DFT results

Ge4SSe3 (space group P-1, triclinic), Sn-on-Ge substitution (Sn(Ge)), an ordered alloy, on the 2i site with 1 S + 2 Se neighbours at a mean 2.53 Å
functional: HSE06
distance from the Sn atom to its nearest neighbour, S (charge 0): 2.63 Å
displacement of the Sn atom from the lattice site (charge 0): 0.18 Å

S3SeZn4 (space group P-43m, cubic), Sn-on-Zn substitution (Sn(Zn)), an ordered alloy
functional: HSE06
distance from the Sn atom to its nearest neighbour, S (charge +2): 2.43 Å
displacement of the Sn atom from the lattice site (charge +2): 0.05 Å
distance from the Sn atom to its nearest neighbour, S (charge +1): 2.56 Å
displacement of the Sn atom from the lattice site (charge +1): 0.12 Å
distance from the Sn atom to its nearest neighbour, S (charge 0): 2.66 Å
displacement of the Sn atom from the lattice site (charge 0): 0.53 Å

stibnite S3Sb2, Sn-on-S substitution (Sn(S)), on the 4c site with 3 Sb neighbours at a mean 2.75 Å
functional: HSE06
distance from the Sn atom to its nearest neighbour, S (charge +6): 2.47 Å
displacement of the Sn atom from the lattice site (charge +6): 0.73 Å
distance from the Sn atom to its nearest neighbour, S (charge +4): 2.53 Å
displacement of the Sn atom from the lattice site (charge +4): 1.57 Å
distance from the Sn atom to its nearest neighbour, S (charge 0): 2.58 Å
displacement of the Sn atom from the lattice site (charge 0): 0.73 Å